Task: estimate the PBEsol+DMFT result for Cl substituting for Se (next to 1 Mn and 2 P) in MnPSe4 (C2/m) (1 in 24).
Answer: max. long-lived d moment (PM state) 2.947 μB and largest instantaneous d-shell moment m$_{inst}$ 3.237 μB

Task: estimate the DFT-PBEsol result for Mg$_{2}$BeTe$_{2}$Se (Cm).
Answer: electron effective mass 0.22 m₀

Task: estimate the DFT-r2SCAN result for Ni$_{5}$Pt$_{2}$Co$_{2}$(0 0 1) surface (C2/m) (10.8 Å thick).
Answer: net spin moment 1.0 Bohr magnetons per atom

Task: estimate the MACE-MPA-0 (machine-learned potential) result for a neutral C interstitial in Hf2AsP (R3m) (52-atom cell, from the pure elements).
Answer: energy of formation 2.4 eV

Task: estimate the DFT-PBEsol result for ScGaY$_{4}$N$_{6}$ (C2/m).
Answer: direction-averaged hole mass m$_{h}$ (harmonic mean) 0.408 m₀

Task: estimate the rMS-RPBEl result for MnCr$_{2}$V(1 1 0) surface (F$\bar{4}$3m) (10.0 Å thick) (remark: doubtful: the run may have ended in a false, metastable or unconverged electronic or spin state).
Answer: net spin moment 0.9 Bohr magnetons per atom

Task: estimate the DFT-PBEsol result for a slab cut parallel to the (001) plane of Al$_{2}$Cr (approximately 12 Å thick, with Ga on the outermost Al sites).
Answer: theoretical bandgap 0.0 eV

Q: What does DFT-r2SCAN give for ZnSe$_{2}$ (Fm$\bar{3}$m)?
A: The average DOS within approximately ±0.4 eV of the Fermi level is 0.582 states/eV per atom.

Task: estimate the DD-r2SCANH result for MnHf$_{2}$Ba$_{3}$O$_{9}$ (P$\bar{3}$m1).
Answer: theoretical bandgap 3.9 eV

Q: What does DFT-PBEsol give for the (001) surface of NbSi (P213) (7.5 Å film)?
A: The WF is 4.1 eV.

Task: estimate the DFT-HSE06 result for GeSeO (P3$_{1}$).
Answer: energy of mixing ΔE$_{mix}$ (reference states: GeO$_{2}$ and GeSe$_{2}$, both in space group P3121) 91.10 meV atom⁻¹

Task: estimate the MS1 result for $\mathrm{Hf_{In}}$ (site 1 of 2) in Al$_{3}$GaIn$_{2}$P$_{6}$ (P3m1) (1 of 6 replaced) (remark: doubtful: it includes the strain energy of another functional's geometry).
Answer: substitution energy E$_{sub}$ 0.2 eV